- aluminium nitride, Mo_Al defect, charge -1, spin 2, about C1 symmetry, nucleus: Al with 4 N at 1.82 to 1.91 Å, 3.21 Å from the atom with the most spin: PBEsol on HSE06 geometries ²⁷Al CQ -4.72 MHz, net spin within the atom's Voronoi cell 0.040 electrons
- non-crystalline InGaZnO4 formed by cooling at 270 kelvin per picosecond, hydroxyl's O at interstitial H (charge +1): r2SCAN with half a core hole (remark: such values missed their lab check; a learned potential made the glass; some sites include a lasting rearrangement of the glass) 36-site average of the O K-edge NEXAFS centroid shift with respect to the same atom in the defect-free cell 1.34 eV, change in centroid energy of an atom's O K-edge absorption on introducing the defect, lowest of 36 sites 0.76 eV, shift in the center of gravity of the O K-edge absorption spectrum relative to the same atom in the defect-free structure, highest value among 36 sites 2.02 eV, standard deviation (1σ) of the O K-edge absorption centroid shift over 36 sites 0.29 eV, mean O K-edge XAS centroid shift for the 7 sites bonded to 2 In and 1 Zn, relative to the same atom in the defect-free structure 1.33 eV, mean O K-edge XAS centroid shift for the 4 sites bonded to 1 In and 1 Ga, relative to the same atom in the defect-free structure 1.54 eV
- F at the Σ27 (115)[1-10] symmetric tilt grain boundary of fcc Cu, substitutional at Cu site, 1.0 solute atoms/nm²: LAK + Landauer transport (remark: the same calculation in r2SCAN missed its lab check on pure metals' clean boundaries; may depend on the cell's size; may not be converged; the boundary changed form in its last relaxation) ΔRA relative to the clean boundary 0.087 fΩ m², Sharvin-corrected specific resistance 0.211 fΩ m², R̄ 19.2 %, ballistic Landauer conductance per unit area 0.9103 ×10¹⁵ S/m²
- reaction Ru(PhEt)(chd)* + O* → Ru(cyclo[C(CH2CH2)CHCHCHCHCH])(chd)* + OH* on Ru(10-15), PhEt: ethylbenzene, chd: 1,3-cyclohexadiene: harmonic transition-state theory on optB88-vdW//rev-vdW-DF2 (remark: the same calculation in rev-vdW-DF2 missed its lab check on barriers; a bond is so stretched that an adsorbate may be little more than its pieces; an adsorbate's ring lies on the surface, and has nearly left its metal) log10 of the forward reaction rate per site in s⁻¹ at unit coverages and 200 °C -6.0, log10 of the forward reaction rate per site in s⁻¹ at unit coverages and 300 °C -2.9, log10 of the forward reaction rate per site in s⁻¹ at unit coverages and 400 °C -0.8
- second intermediate in the aqueous cleavage of the Si-Si bond of SiH2-SiH2 in the ring SiH2(SiH2)5 (a cluster model of amorphous silicon) by HF2⁻, 3 further explicit waters, etchant at 1 mol/L, associative path; at this point: with the bond broken and a new group on the center: ωB97M-V/SMD//B3LYP-D4 Wiberg bond index of the Si–Si bond to the leaving group 0.06, IAO charge on the central Si atom 0.85 e, IAO charge on the leaving Si -0.28 e, Wiberg bond index of the newly formed Si–F bond 0.55
- Sc-O bond scission in Sc(OH)2(H2O)-OSi(OH)3 (Sc silicate cluster model) by aqueous HF in the presence of H3O⁺, with 3 extra waters treated explicitly, 1 mol L⁻¹ preassembled etchant, metal first coordinates the incoming group: PBE0-D3(BJ)/SMD//B3LYP-D4 (remark: this method missed its lab check; includes the metal's uptake of water; the metal may hold too few waters; forms with a further bridge, which can be much lower, were left out) Gibbs free energy change from the separated reactants to the product complex at 25 °C -112.8 kJ/mol
- CH3CH(CH3)OH(ads) on Ir(111) with an initial acetylacetonate coverage of 3.1 per nm², 1.61 nm² cell, acac: acetylacetonate: rev-vdW-DF2 (remark: the layer has a lower arrangement that the search missed; the search may have missed a lower arrangement of the layer) carbon–carbon bond length in the adsorbate 1.52 Å, internal C-O bond length of the adsorbate 1.47 Å
- O vacancy with added Cl near the interface of amorphous HfO2 on monolayer MoS2, 1.1 angstroms inside the HfO2 (amorphous) from interface 1: HSE06+D3(BJ) (remark: one site in one model; the defect moves or rebonds away from this site; a lower structure may be missing; not checked against measurements) passivation reaction energy (negative = exothermic) with Cl2 molecules as the reservoir, EF at mid-gap of monolayer MoS2 -1.00 eV, passivation reaction energy (negative if exothermic) from HCl, releasing 1/2 H2 (Fermi level at mid-gap of monolayer MoS2) -0.03 eV
- Al(CH3)F(a) → Al(CH3)(a) + F(a) on the Al-terminated (10-11) face of Ni2Al3: RPBE//rev-vdW-DF2 ETS − EIS, with the adsorbed reactant as initial state 0.32 eV
- interstitial F at the Si-terminated NiSi2(111)/Ta-terminated WC-type TaN(0001) coincidence interface, 0.88 nm² of interface per solute atom, surface cell ratio 7:12, relative rotation 10.9°, residual TaN strain -1% / -1%: r²SCAN (remark: not checked against measurements; an idealized interface, with no sites tried inside the TaN; the host has moments that may be an artifact; the conductor would break within itself first) interstitial-solute segregation energy to the NiSi2 fracture surface from bulk NiSi2 (negative for favorable segregation) -4.14 eV
- Si(111) with one H on each top Si atom, etch step (*Si)GeBr3 + Br(g) → *Si• + GeBr4(g) (Br• breaking the last Ge-Si back bond, from the Ge side), cell area 1.15 nm²: r2SCAN+rVV10 (remark: without the halogen atom's spin-orbit coupling) zero-point contribution to the energy of the transition state above the separated reactants 0.00 eV
- α-cristobalite SiO2(101) with 4.9 single silanols per nm², reaction O-Si(NMe2)3* + NH3 → O-Si(NH2)(NMe2)2* + HNMe2 (co-reactant's ligand exchange; following O-H* + Si(NMe2)4 → O-Si(NMe2)3* + HNMe2; the grafted Si is bonded to one O of the surface), 1.63 nm² cell: transition-state theory on HSE06-D3(BJ)//r2SCAN+rVV10 (remark: r2SCAN+rVV10 missed its lab check on barriers; a higher saddle may lie on the way) base-10 log of the elementary-step rate constant, in s⁻¹, from the adsorbed initial state at 300 °C -3.9, base-10 log of the elementary-step rate constant, in s⁻¹, from the adsorbed initial state at 400 °C -1.8